First-principles data

Ca2Mg10AlGa3 [C2] | HSE03 (remark: doubtful: the cell and its end members may not have kept one structure) | energy of mixing from CaMg5Ga2 and CaMg5Al2 in the Immm structure 3.558 meV/atom
CaMg5AlGa [C2/c] | DFT (LDA) (remark: doubtful: it includes the strain energy of another functional's geometry) | energy of mixing from CaMg5Ga2 and CaMg5Al2 in the Immm structure 5.037 meV/atom